| crystal | symmetry | theory | result |
|---|---|---|---|
| BiRhO2S | P4mm | MACE-MPA-0 (machine-learned potential) | lowest optical phonon at the zone centre (negative if imaginary) 35.35 cm⁻¹ |
| In2GaAlO6 | P-6m2 | PET-OMAD-S (machine-learned potential) | volume 11 Å³ per atom |
| InO3Sc | P3m1 | LDA | mean electronic relative permittivity 5.223 |
| Ge2PbSn | P-4m2 | PET-OMat-S (machine-learned potential) | volume 32 Å³ per atom |